DFT results

SrAu2(SO4)4 [C2/c] by r2SCAN+rVV10 → ΔEf -1.4 eV per atom
NaCu3Te2 [C2/m] by r2SCAN → ΔEf -0.3 eV per atom
Pd5Hg2Pb [P4/mmm] by r2SCAN → ΔEf -0.3 eV per atom
HgF [I4/mmm] by rev-vdW-DF2 → ΔEf -1.2 eV per atom [measured: formation enthalpy -485 kJ/mol for Hg2F2 (298 K)]